| compound | symmetry | method | result |
|---|---|---|---|
| triclinic C13H11NNiO6 | P-1 | r2SCAN+rVV10 | electrons per atom (filled shells, C 2p) 2.6; band centre from the valence band top (filled shells, C 2p) -5.41 eV; electrons per atom (filled shells, O 2p) 4.8; band centre from the valence band top (filled shells, O 2p) -4.16 eV |
| rhombohedral La2NCl | R-3m | r2SCAN | electrons per atom (filled shells, Cl 3p) 5.3; band centre from the Fermi level (filled shells, Cl 3p) -7.05 eV |
| tetragonal La2TcPt3Si4 | P-4m2 | r2SCAN | electrons per atom (filled shells, La 5d) 2.2; band centre from the Fermi level (filled shells, La 5d) -2.97 eV; electrons per atom (filled shells, La 4f) 0.2; band centre from the Fermi level (filled shells, La 4f) -2.09 eV; electrons per atom (filled shells, Tc 4d) 6.4; band centre from the Fermi level (filled shells, Tc 4d) -1.98 eV |
| hexagonal Mg2IrSb | P63/mmc | r2SCAN | electrons per atom (filled shells, Ir 5d) 8.5; band centre from the Fermi level (filled shells, Ir 5d) -3.18 eV; electrons per atom (filled shells, Sb 5s) 1.7; band centre from the Fermi level (filled shells, Sb 5s) -10.76 eV; electrons per atom (filled shells, Sb 5p) 4.0; band centre from the Fermi level (filled shells, Sb 5p) -4.46 eV |
| tetragonal CaFe2Ga2C | P4/mmm | r2SCAN | electrons per atom (filled shells, C 2p) 3.4; band centre from the Fermi level (filled shells, C 2p) -4.46 eV |
| tetragonal Sr2Rh3As4 | P4mm | r2SCAN | electrons per atom (filled shells, Rh 4d) 8.4; band centre from the Fermi level (filled shells, Rh 4d) -3.02 eV; electrons per atom (filled shells, As 4s) 1.7; band centre from the Fermi level (filled shells, As 4s) -11.50 eV; electrons per atom (filled shells, As 4p) 3.7; band centre from the Fermi level (filled shells, As 4p) -3.72 eV |
| monoclinic Cr3O8 | C2/m | r2SCAN+U+rVV10 | electrons per atom (filled shells, Cr 3d) 3.9; band centre from the valence band top (filled shells, Cr 3d) -3.84 eV; electrons per atom (filled shells, O 2p) 4.6; band centre from the valence band top (filled shells, O 2p) -2.75 eV |
| orthorhombic YPd2Ga5 | Immm | r2SCAN | electrons per atom (filled shells, Y 4d) 1.9; band centre from the Fermi level (filled shells, Y 4d) -2.64 eV; electrons per atom (filled shells, Pd 4d) 9.2; band centre from the Fermi level (filled shells, Pd 4d) -4.12 eV; electrons per atom (filled shells, Ga 4s) 1.0; band centre from the Fermi level (filled shells, Ga 4s) -6.90 eV |
| orthorhombic Sc4GeCBi | Cmcm | r2SCAN | electrons per atom (filled shells, Sc 3d) 1.8; band centre from the Fermi level (filled shells, Sc 3d) -2.61 eV; electrons per atom (filled shells, Ge 4s) 1.5; band centre from the Fermi level (filled shells, Ge 4s) -8.64 eV; electrons per atom (filled shells, Ge 4p) 3.5; band centre from the Fermi level (filled shells, Ge 4p) -2.31 eV |
| cubic VIrGe | F-43m | r2SCAN | electrons per atom (filled shells, V 3d) 3.8; band centre from the valence band top (filled shells, V 3d) -1.68 eV; electrons per atom (filled shells, Ir 5d) 8.0; band centre from the valence band top (filled shells, Ir 5d) -3.34 eV; electrons per atom (filled shells, Ge 4s) 1.4; band centre from the valence band top (filled shells, Ge 4s) -9.02 eV |
| tetragonal Sr2Pd4AgGe3 | P-4m2 | r2SCAN | electrons per atom (filled shells, Pd 4d) 9.4; band centre from the Fermi level (filled shells, Pd 4d) -3.31 eV; electrons per atom (filled shells, Ag 4d) 9.9; band centre from the Fermi level (filled shells, Ag 4d) -4.86 eV; electrons per atom (filled shells, Ge 4s) 1.6; band centre from the Fermi level (filled shells, Ge 4s) -8.74 eV |
| tetragonal NaCeCu2F8 | I422 | r2SCAN+U | electrons per atom (filled shells, F 2p) 5.6; band centre from the valence band top (filled shells, F 2p) -5.43 eV |
| LaYRh6B4 | Pmmm | r2SCAN | electrons per atom (filled shells, Rh 4d) 8.2; band centre from the Fermi level (filled shells, Rh 4d) -3.27 eV; electrons per atom (filled shells, B 2p) 2.4; band centre from the Fermi level (filled shells, B 2p) -4.23 eV |
| monoclinic C14H21NO | P21 | r2SCAN+rVV10 | electrons per atom (filled shells, N 2p) 3.5; band centre from the valence band top (filled shells, N 2p) -4.06 eV |
| tetragonal Mn6FePt | P4/mmm | r2SCAN | electrons per atom (filled shells, Mn 3d) 5.6; band centre from the Fermi level (filled shells, Mn 3d) -3.05 eV; electrons per atom (filled shells, Fe 3d) 6.8; band centre from the Fermi level (filled shells, Fe 3d) -2.30 eV; electrons per atom (filled shells, Pt 5d) 9.1; band centre from the Fermi level (filled shells, Pt 5d) -4.00 eV |
| orthorhombic SrCu3 | Pmmn | r2SCAN | electrons per atom (filled shells, Cu 3d) 9.8; band centre from the Fermi level (filled shells, Cu 3d) -3.06 eV |
| tetragonal PrNi2Bi2 | P4/nmm | r2SCAN | electrons per atom (filled shells, Bi 6p) 3.5; band centre from the Fermi level (filled shells, Bi 6p) -3.65 eV |
| monoclinic Sc3Co2Ge4 | C2/m | r2SCAN | electrons per atom (filled shells, Ge 4p) 3.1; band centre from the Fermi level (filled shells, Ge 4p) -3.39 eV |
| quadruple perovskite YCu3Mn4O12 | - | r2SCAN+U | electrons per atom (filled shells, O 2p) 5.0; band centre from the Fermi level (filled shells, O 2p) -4.26 eV |
| tetragonal TaAl14 | P42/mnm | r2SCAN | electrons per atom (filled shells, Ta 5d) 4.6; band centre from the Fermi level (filled shells, Ta 5d) -2.40 eV; electrons per atom (filled shells, Al 3p) 2.0; band centre from the Fermi level (filled shells, Al 3p) -4.38 eV |
| rhombohedral Mg4Zn3Ga | R-3m | r2SCAN | electrons per atom (filled shells, Zn 3d) 10; band centre from the Fermi level (filled shells, Zn 3d) -7.72 eV; electrons per atom (filled shells, Ga 4s) 1.7; band centre from the Fermi level (filled shells, Ga 4s) -6.44 eV; electrons per atom (filled shells, Ga 4p) 3.6; band centre from the Fermi level (filled shells, Ga 4p) -2.94 eV |
| C7H6N4S3 | P21 | r2SCAN+rVV10 | electrons per atom (filled shells, S 3p) 3.7; band centre from the valence band top (filled shells, S 3p) -4.73 eV |
| monoclinic ordered PuI0.5Br1.5 | C2/m | r2SCAN+rVV10 | electrons per atom (filled shells, Pu 6d) 1.8; electrons per atom (filled shells, Pu 5f) 5.6; band centre from the Fermi level (filled shells, Pu 5f) -0.91 eV; electrons per atom (filled shells, I 5p) 5.0; band centre from the Fermi level (filled shells, I 5p) -4.02 eV; electrons per atom (filled shells, Br 4p) 5.2 |
| CuInTe2 | Pmn21 | r2SCAN+rVV10 | electrons per atom (filled shells, Cu 3d) 9.8; band centre from the Fermi level (filled shells, Cu 3d) -2.61 eV; electrons per atom (filled shells, In 5s) 1.2; band centre from the Fermi level (filled shells, In 5s) -6.87 eV; electrons per atom (filled shells, In 5p) 1.7; electrons per atom (filled shells, Te 5s) 1.7 |
| tetragonal ScAu2Al2 | I4/mmm | r2SCAN | electrons per atom (filled shells, Sc 3d) 1.7; band centre from the Fermi level (filled shells, Sc 3d) -1.84 eV; electrons per atom (filled shells, Au 5d) 9.6; band centre from the Fermi level (filled shells, Au 5d) -5.65 eV; electrons per atom (filled shells, Al 3p) 2.4; band centre from the Fermi level (filled shells, Al 3p) -3.95 eV |
| trigonal Ca3Au4Zn2Sn2 | P-3m1 | r2SCAN | electrons per atom (filled shells, Sn 5p) 3.0; band centre from the Fermi level (filled shells, Sn 5p) -2.98 eV |
| monoclinic Ca2Mg3Ag2 | C2/m | r2SCAN | electrons per atom (filled shells, Ag 4d) 9.9; band centre from the Fermi level (filled shells, Ag 4d) -5.27 eV |
| tetragonal Y5Pd2In | I4/mcm | r2SCAN | electrons per atom (filled shells, Y 4d) 1.9; band centre from the Fermi level (filled shells, Y 4d) -1.71 eV; electrons per atom (filled shells, Pd 4d) 9.3; band centre from the Fermi level (filled shells, Pd 4d) -3.59 eV; electrons per atom (filled shells, In 5s) 1.2; band centre from the Fermi level (filled shells, In 5s) -5.72 eV |
| orthorhombic Rb2CuCrS4 | Fddd | r2SCAN+rVV10 | electrons per atom (filled shells, Rb 4p) 6.0; band centre from the Fermi level (filled shells, Rb 4p) -10.90 eV; electrons per atom (filled shells, Cu 3d) 9.6; band centre from the Fermi level (filled shells, Cu 3d) -2.70 eV; electrons per atom (filled shells, Cr 3d) 5.0; band centre from the Fermi level (filled shells, Cr 3d) -3.10 eV |
| monoclinic La4Y11S22 | C2/m | r2SCAN | electrons per atom (filled shells, La 5d) 1.8; electrons per atom (filled shells, La 4f) 0.2; band centre from the Fermi level (filled shells, La 4f) -3.35 eV; electrons per atom (filled shells, Y 4d) 1.7; electrons per atom (filled shells, S 3p) 4.7; band centre from the Fermi level (filled shells, S 3p) -3.90 eV |
| orthorhombic Ca2InSi2 | Cmmm | r2SCAN | electrons per atom (filled shells, In 5s) 1.5; band centre from the Fermi level (filled shells, In 5s) -5.18 eV; electrons per atom (filled shells, In 5p) 2.5; band centre from the Fermi level (filled shells, In 5p) -2.01 eV; electrons per atom (filled shells, Si 3p) 3.4; band centre from the Fermi level (filled shells, Si 3p) -3.15 eV |
| Au2BiSb | R-3m | r2SCAN+rVV10 | electrons per atom (filled shells, Au 5d) 9.6; band centre from the Fermi level (filled shells, Au 5d) -4.85 eV; electrons per atom (filled shells, Bi 6s) 1.9; band centre from the Fermi level (filled shells, Bi 6s) -11.08 eV; electrons per atom (filled shells, Bi 6p) 3.2; band centre from the Fermi level (filled shells, Bi 6p) -3.34 eV |